First-principles data

crystal & system & theory & remark & result \\
\hline
Cl on Sb's site in free-standing monolayer antimonene (buckled honeycomb) & - & HSE06 & the same atoms are lower as another defect; such sites, shapes and spins missed their lab check & total magnetic moment (spin only) in charge state -1 1 μB; Cl–Sb bond length to the nearest neighbor (q = -1) 2.40 angstrom; Bader partial charge on the Cl atom, cell charge -1 -0.61 e \\
an O vacancy with added F near the interface of amorphous Al2O3 on amorphous InGaZn4O7 & 0.7 Å into the amorphous Al2O3 from interface 1 & HSE06 & one site in one model & net spin magnetic moment in charge state +1 0.00 μB; shortest bond distance from the F atom, to a neighbouring Al, charge state +1 1.721 angstrom; IAO charge on the fluorine atom (q = +1) -0.59 e \\
O-deficient site (V_O) with 2 H added, close to the a-HfO$_2$/a-InGa$_3$Zn$_2$O$_8$ interface & at a depth of 0.1 Å in amorphous HfO$_2$ from interface 2 & HSE06 & one site in one model; the passivant doesn't stay bonded at the defect & net spin magnetic moment in charge state +3 1 μB; Hirshfeld spin moment of the Zn atom carrying the most spin, charge state +3 0.34 μB \\
h-BN (monolayer, free-standing), defect: Pb_B & - & HSE06 & such sites, shapes and spins missed their lab check & total magnetic moment (spin only) in charge state +1 2 μB; Pb–N bond length to the nearest neighbor (q = +1) 2.29 angstrom; Bader partial charge on the Pb atom, cell charge +1 1.24 e; total magnetic moment (spin only) in charge state 0 1 μB; Pb–N bond length to the nearest neighbor (q = 0) 2.20 angstrom; Bader partial charge on the Pb atom, cell charge 0 1.16 e \\
Si dangling-bond center (•Si≡N3) with its Si replaced by Sb near the interface between SiO$_2$ and the underlying Si$_3$N$_4$ & at a depth of 2.0 Å in amorphous Si$_3$N$_4$ from interface 1 & HSE06 & one site in one model & net spin magnetic moment in charge state -1 1 μB; shortest bond distance from the Sb atom, to a neighbouring N, charge state -1 2.011 angstrom; IAO charge on the antimony atom (q = -1) 1.21 e; Hirshfeld spin moment of the Si atom carrying the most spin, charge state -1 0.47 μB \\
substitutional defect Te_Mo in an unsupported 2H-MoTe$_2$ sheet one monolayer thick & - & HSE06 & the spin is unsure; such sites, shapes and spins missed their lab check & total magnetic moment (spin only) in charge state +1 3 μB; total magnetic moment (spin only) in charge state 0 2 μB \\
oxygen-vacancy–sulfur complex near the interface of an amorphous HfO$_2$ film on amorphous In$_3$GaZn$_2$O$_8$ & at a depth of 0.5 Å in amorphous In$_3$GaZn$_2$O$_8$ from interface 1 & HSE06 & one site in one model & net spin magnetic moment in charge state +3 1 μB; shortest bond distance from the S atom, to a neighbouring O, charge state +3 1.61 angstrom; IAO charge on the sulfur atom (q = +3) 0.37 e; Hirshfeld spin moment of the S atom carrying the most spin, charge state +3 0.44 μB \\
interstitial H near the interface of amorphous Al2O3 on amorphous In3GaZn2O8 & 0.5 Å into the amorphous In3GaZn2O8 from interface 1, bonded to 1 O at charge +1, bonded to 1 In + 1 Zn at charge -1 & HSE06 & one site in one model & net spin magnetic moment in charge state -1 0.00 μB; shortest bond distance from the H atom, to a neighbouring Zn, charge state -1 1.641 angstrom; IAO charge on the hydrogen atom (q = -1) -0.32 e \\
N vacancy near the interface of Si$_3$N$_4$ on the polar faces of Al$_{0.25}$Ga$_{0.75}$N & 1.8 Å into amorphous Si$_3$N$_4$ from interface 2 (N face, (000$\bar{1}$), of Al$_{0.25}$Ga$_{0.75}$N), site bonded to 3 Si & HSE06 & one site in one model; the carrier is trapped on other atoms nearby & net spin magnetic moment in charge state 0 1 μB; shortest Si···Si separation across the vacancy, charge state 0 2.44 angstrom; Hirshfeld spin moment of the N atom carrying the most spin, charge state 0 0.62 μB \\
O vacancy in the vicinity of the a-SiO$_2$/a-Hf$_{0.5}$Zr$_{0.5}$O$_2$ interface & d = 2.7 Å from interface 1 into a-Hf$_{0.5}$Zr$_{0.5}$O$_2$, first shell 2 Hf / 1 Zr & HSE06 & one site in one model & net spin magnetic moment in charge state +2 0.00 μB; minimum cross-vacancy Zr-Hf distance, q = +2 3.42 angstrom \\
Cl on Se's site beside Cl on Se's site in the same plane in free-standing monolayer 2H-WSe2 & - & HSE06 & such sites, shapes and spins missed their lab check & total magnetic moment (spin only) in charge state +2 0.0 μB; total magnetic moment (spin only) in charge state +1 1 μB; total magnetic moment (spin only) in charge state 0 2 μB; total magnetic moment (spin only) in charge state -1 1 μB \\
O-vacancy defect near the SiO$_2$–4H-SiC(1$\bar{1}$00) interface & 1.2 Å deep in the a-SiO$_2$ layer measured from interface 2, bonded to 2 Si & HSE06 & one site in one model; the defect moves or rebonds away from this site & net spin magnetic moment in charge state -1 1 μB; shortest Si···Si separation across the vacancy, charge state -1 2.49 angstrom; Hirshfeld spin moment of the C atom carrying the most spin, charge state -1 0.58 μB \\